DFT results

Calculations on indium-site tin (Sn_In) in Ag2BiInS4 (silver bismuth indium sulfide) (space group No. 31) (1-in-4 replacement) with AM05 (remark: doubtful: the moment doesn't fit the electron count, so bands are partly filled on this k-mesh) yield a net spin moment of the cell of 0.561 μB and a largest spin moment on one atom of 0.096 μB.

Calculations on Ag substituting for In in In2Si2O7 (space group C2/m) (1 in 6) with PBEsol yield a net spin moment of the cell of 2 μB and a largest spin moment on one atom of 0.753 μB.

Calculations on lead-site gallium (Ga_Pb) in CsPbBr3 (cesium lead bromide) (space group No. 167) (1-in-6 replacement) with r2SCAN (remark: doubtful: the moment doesn't fit the electron count, so bands are partly filled on this k-mesh) yield a net spin moment of the cell of 0.778 μB and a largest spin moment on one atom of 0.259 μB.

With r2SCAN+rVV10, we obtain for a neutral platinum monovacancy (V_Pt) (site 5 of 5) in intermetallic NbMnPt14 (space group No. 123) (simulation box of 32 atoms) (remark: doubtful) a net spin moment of the cell of 8.758 μB.

With PBEsol, we obtain for molybdenum-site silver (Ag_Mo) in wolframite-type MgMoO4 (1-in-4 replacement) a net spin moment of the cell of 1 μB and a largest spin moment on one atom of 0.348 μB.

Calculations on a neutral P-on-Li antisite in LiFePO4 (space group Cmcm) (28-atom cell) with r2SCAN yield a net spin moment of the cell of 16 μB and a largest spin moment on one atom of 3.588 μB.

Calculations on a neutral Li interstitial in Sr4P2ClBr (space group P2/m) (32-atom cell) with LDA (remark: doubtful) yield a net spin moment of the cell of 0.000 μB and a largest spin moment on one atom of 0.000 μB.

Calculations on zinc-site gold (Au_Zn) in orthorhombic ZnGeN2 (space group No. 33) (1-in-8 replacement) with r2SCAN+D3(BJ)-ATM yield a net spin moment of the cell of 1 μB and a largest spin moment on one atom of 0.321 μB.